| Formula | Symmetry | System | Theory | Remark | Result | experimental value |
|---|---|---|---|---|---|---|
| SnPb5SeTe5 | Cm | - | PBEsol | doubtful | direction-averaged hole mass mh (harmonic mean) 0.090 m₀ | - |
| KMnCl3 | Pm-3m | - | LDA | - | direction-averaged hole mass mh (harmonic mean) 1.022 m₀; largest local magnetic moment (spin contribution) 4.173 μB | KMnCl3 (α, Pnma): ordered moment = 4.6 μB (for Mn) |
| fcc argon | Fm-3m | - | r2SCAN+rVV10 | doubtful | direction-averaged hole mass mh (harmonic mean) 2.369 m₀ | - |
| C7H9NO2S | P1 | under 2 GPa | r2SCAN+rVV10 | doubtful | direction-averaged hole mass mh (harmonic mean) 2.527 m₀ | - |
| Ge2H4O2SSe | Pc | at 4 GPa | GAM | - | direction-averaged hole mass mh (harmonic mean) 1.081 m₀ | - |
| CaTl2MoWO8 | R3m | - | r2SCAN | - | direction-averaged hole mass mh (harmonic mean) 1.232 m₀ | - |
| Ge8H19AlCl2N2 | P21 | - | vdW-DF3-opt2 | - | direction-averaged hole mass mh (harmonic mean) 2.370 m₀ | - |
| MgZn3S4 | P-43m | - | TASK | - | direction-averaged hole mass mh (harmonic mean) 0.534 m₀ | - |